Computed values

| compound | theory | log10 of the reverse reaction rate per site in s⁻¹ at unit coverages and 300 °C |
|---|---|---|
| the reaction SiFI* → SiI* + F* on Si-terminated hexagonal MoSi2(10-11) | harmonic transition-state theory on RPBE//rev-vdW-DF2 | 6.4 |